{"formula": "PtTa", "sg": "Cmcm", "case": "-3% equibiaxial strain in (010)", "xc": "HSE06", "D(E) averaged from about 0.2 eV below to about 0.2 eV above EF [states/eV per atom]": 0.632, "⟨vF⟩ [10⁵ m/s]": 4.549, "mean in-plane stress σ∥ (positive = tensile) [GPa]": -12.29}
{"formula": "2H-NbS2", "sg": "P6_3/mmc", "case": "under uniaxial strain of +3% in the [11-20] direction", "xc": "rVV10", "average volume per atom [Å^3/atom]": 20}
{"formula": "As4In5P", "sg": "I-4", "xc": "GFN1-xTB (tight binding)", "frequency of the lowest Γ-point optical mode (negative values denote imaginary frequencies) [1/cm]": 39.95}
{"formula": "WReS3Se", "sg": "P3m1", "xc": "vdW-DF3-opt1", "average volume per atom [Å^3/atom]": 18}
{"formula": "AcHgIO6", "sg": "P312", "case": "-3% equibiaxial strain in (0001)", "xc": "r2SCAN+D3(BJ)", "remark": "without LO-TO splitting", "highest-frequency Γ mode without LO–TO splitting [1/cm]": 731}
{"formula": "Ra3Sr3S5O", "sg": "Cm", "xc": "PET-MAD-S 1.6+D3(BJ) (machine-learned potential)", "average volume per atom [Å^3/atom]": 29}
{"formula": "Ag2BiGaSe4", "sg": "I-4", "case": "on the lattice of Ag2InGaSe4", "xc": "HSE06", "calculated bandgap [eV]": 1.8}
{"formula": "Sc3TiIn4", "sg": "I4/mmm", "xc": "SevenNet-l3i5 (machine-learned potential)", "formation energy per atom [eV atom⁻¹]": -0.4}
{"formula": "MgO3Si post-perovskite", "sg": "Cmcm", "xc": "r2SCAN", "frequency of the lowest Γ-point optical mode (negative values denote imaginary frequencies) [1/cm]": 206.8}
{"formula": "FeNaS3", "sg": "R-3", "case": "+2% (0001) biaxial strain, out-of-plane dimension fixed", "xc": "PET-MAD-S 1.6 (machine-learned potential)", "remark": "doubtful: it relaxed to a cell whose proportions differ from the given one's by over 8%", "frequency of the lowest Γ-point optical mode (negative values denote imaginary frequencies) [1/cm]": 61.29}
{"formula": "NaS2Tl", "sg": "R3m", "xc": "r2SCAN", "ρ [g cm⁻³]": 5.354, "mean nearest-neighbour distance [Å]": 2.775, "lattice parameter along the a axis [Å]": 3.889, "unit-cell edge length c [Å]": 20.70, "Tl-site bond length averaged over the 6 nearest neighbours [Å]": 2.725}
{"formula": "Al3GaS2Se2", "sg": "Pm", "xc": "r2SCAN", "remark": "doubtful: it includes the strain energy of another functional's geometry", "formation energy per atom [eV atom⁻¹]": -0.9}